| Crystal | Symmetry | Theory | Remark | Result |
|---|---|---|---|---|
| Cr3Hf2ZrN6 | Amm2 | r2SCAN | doubtful: it includes the strain energy of another functional's geometry | energy of formation -1.39 eV/atom |
| hcp Ag | P63/mmc | PBE+D3(BJ) | - | lowest optical phonon at the zone centre (negative if imaginary) 75.12 cm⁻¹ |